DFT results

## ordered W$_{0.5}$Mo$_{0.5}$Te$_2$ [Pmn2$_1$], free-standing 2D crystal, 1-layer
DFT-r2SCAN results
electronic DOS in a window of about ±0.2 eV centered on the Fermi energy: 0.159 states/eV per atom

## MoWGe$_2$Si$_2$ (110) surface [P4mm], 4.6 Å slab
DFT-r2SCAN results
electronic DOS in a window of about ±0.2 eV centered on the Fermi energy: 0.734 states/eV per atom